First-principles data

Crystal & Space group & Case & Method & Calculated smallest direct gap [eV] & measured \\
\hline
(110)-oriented ZnMoO$_4$ surface & P2/c & 3.6 Å thick film & TASK & 4.327 & bulk ZnMoO4 (wolframite, P2/c): band gap 3.22 eV \\
(010)-oriented wurtzite-stannite Ag₂ZnGeS₄ surface & - & thickness t = 13.9 Å & hybrid DFT (HSE06) & 2.143 & bulk Ag2ZnGeS4 (tetragonal, I-42m): band gap 2.5 eV \\